First-principles data

compound  system  method  remark  total magnetization of the cell [Bohr magnetons]  largest single-site spin moment (m_max) [Bohr magnetons]
chalcopyrite silver aluminum telluride  point defect Pt_Ag, 1 in every 8 substituted  DFT-PBEsol  doubtful: the moment doesn't fit the electron count, so bands are partly filled on this k-mesh  0.766  0.265